First-principles data

r²SCAN predicts that Sn on the Ta site (7-fold site) in tantalum boride Ta3B4 (space group No. 71) (1-in-15 replacement) has a substitutional energy of 5.51 eV.
r²SCAN gives Mg3Pd2Au4Zn3 (space group Imm2) an incompressibility of 117 GPa.